{"compound": "orthorhombic CaYAgTe₃", "space_group": "Pnma, No. 62", "method": "r²SCAN+rVV10", "B/G ratio": 2.09, "P-wave velocity V_P [km s⁻¹]": 3.40, "speed of sound (transverse waves) [km s⁻¹]": 1.84, "average speed of sound [km s⁻¹]": 2.05, "Debye temperature θ_D [K]": 197, "minimal lattice thermal conductivity (k_min) [W/m·K]": 0.41}
{"compound": "monoclinic CsTl₂BiF₆", "space_group": "P2₁/c, No. 14", "method": "r2SCAN meta-GGA", "V_zz(Cs) [×10²¹ V/m²]": -11.6, "Cs quadrupolar asymmetry parameter η_Q": 0.28, "Cs NQCC (absolute value) [MHz]": 0.966, "Cs NQR frequency ν_NQR (highest line) [MHz]": 0.205, "V_zz(Tl) [×10²¹ V/m²]": 1.46, "Tl quadrupolar asymmetry parameter η_Q": 0.65}
{"compound": "rhombohedral ZnNi₂SbO₆", "space_group": "R3, No. 146", "method": "r²SCAN+U", "plasma frequency ω_p [eV]": 0.29, "Fermi-surface rms average of v_F [×10⁵ m/s]": 1.15, "ρ_0 × λ [×10⁻¹⁶ Ω m²]": 741, "transport spin polarization [%]": 100}
{"compound": "hexagonal Pd₆Ga₂P", "space_group": "P6̄2m, No. 189", "method": "r2SCAN meta-GGA", "P 3p orbital occupancy per atom": 3.4, "E_F-referenced center of mass of the occupied P 3p partial DOS [eV]": -5.31}
{"compound": "LaNiPtZn", "space_group": "R3m", "method": "r2SCAN meta-GGA", "DOS at E_F [per eV per atom]": 0.46}
{"compound": "ZrMoO4", "space_group": "C2/m", "method": "r²SCAN+U", "NN Mo–O separation [angstrom]": 2.01, "NN Zr–O separation [angstrom]": 2.10}
{"compound": "TaRhGe", "space_group": "Pnma", "method": "r2SCAN meta-GGA", "volume-specific absorption cross-section σ_abs/V of a small sphere in H₂O (400–700 nm) [μm²/μm³]": 12, "volume-specific absorption cross-section σ_abs/V of a small sphere in H₂O (700–1350 nm) [μm²/μm³]": 3.2}
{"compound": "cubic RbAg₃Zn₄F₁₂", "space_group": "Im3̄, No. 204", "method": "r²SCAN shifted to the HSE06 gap", "photon energy at which the direct absorption coefficient reaches 10 μm⁻¹ [eV]": 6.82, "α at 589 nm (direct transitions only) [per μm]": 0.00, "ideal PCE at 0.5 μm absorber thickness (direct transitions only) [%]": 0.0}
{"compound": "orthorhombic TiNbZnSn", "space_group": "Pmmm, No. 47", "method": "r2SCAN meta-GGA", "plasma frequency ω_p [eV]": 4.63, "Fermi-surface rms average of v_F [×10⁵ m/s]": 5.50, "ρ_0 × λ [×10⁻¹⁶ Ω m²]": 13.2, "minimum plasma frequency [eV]": 4.36, "ω_p,max [eV]": 4.79, "figure of merit ρλ along the optimal transport axis [×10⁻¹⁶ Ω m²]": 12.7}
{"compound": "orthorhombic KGeBr₃", "space_group": "Pna2₁, No. 33", "method": "r²SCAN+rVV10", "E_form [eV per atom]": -1.16}
{"compound": "triclinic La₃MgIr", "space_group": "P1̄, No. 2", "method": "r2SCAN meta-GGA", "E_form [eV per atom]": -0.43}
{"compound": "rhombohedral Hf₃V₈Al", "space_group": "R3m, No. 160", "method": "r2SCAN meta-GGA", "orbital-resolved DOS at E_F for Hf 5d (eV⁻¹ per Hf atom)": 0.97, "orbital-resolved DOS at E_F for V 3d (eV⁻¹ per V atom)": 1.01, "orbital-resolved DOS at E_F for Al 3p (eV⁻¹ per Al atom)": 0.19}